{"compound": "V4AuGa", "space_group": "Cmmm", "method": "MACE-MPA-0 (machine-learned potential)", "V/N [Å3/atom]": 14.6}
{"compound": "HfSnPtSe5S", "space_group": "P1", "method": "DFT (r2SCAN)", "remark": "doubtful", "me* [m0]": 0.72}